DFT results

low-density amorphous structure of InGaZnO₄ at 4.75 grams per cubic centimetre, H atom (of a hydroxyl; nearest O at 0.978 and 1.92 Å; its O has Zn at 2.02 Å (which has 4 O), Zn at 2.12 Å (4 O), In at 2.15 Å (5 O)) at interstitial H (charge +1; as a hydroxyl; nearest metals Zn at 2.3 Å, Zn at 2.4 Å, In at 2.6 Å, Zn at 2.7 Å and Ga at 2.9 Å)
functional: HSE06 on r2SCAN geometries
remark: such values missed their lab check, which had only other elements; a learned potential made the glass
C_Q(²H): 0.257 MHz
quadrupolar asymmetry parameter η_Q: 0.08